DFT results

We ran TASK on Zr on Si's site near the interface of orthorhombic Hf0.5Zr0.5O2(100) on amorphous SiO2 (1.5 Å into the amorphous SiO2 from interface 1, at a site bonded to 4 O) (remark: one site in one model; shallow levels aren't counted) and found that its stable charge q for EF at the VBM of orthorhombic Hf₀.₅Zr₀.₅O₂ is 0.00 e and its most stable charge state for EF at the conduction band minimum of orthorhombic Hf₀.₅Zr₀.₅O₂ is -1 e.
We ran HISS on hydrogen at an interstitial site near the junction of orthorhombic-phase Hf₀.₅Zr₀.₅O₂(100) and amorphous Al₂O₃ (0.1 Å deep in the amorphous Al₂O₃ measured from interface #1, number of bonds: 1 to O for charge +1 e, 2 to Al for charge -1 e) (remark: one site in one model; shallow levels aren't counted; its depth differs with its charge) and found that its stable charge q for EF at the VBM of orthorhombic Hf₀.₅Zr₀.₅O₂ is 1 e and its most stable charge state for EF at the conduction band minimum of orthorhombic Hf₀.₅Zr₀.₅O₂ is -1 e.